DFT results

DFT (PBEsol) run on Au₂PbP₂ [Cmcm], neutral missing P atom, 30-atom simulation cell, with respect to the elemental phases finished: formation energy = 2.25 eV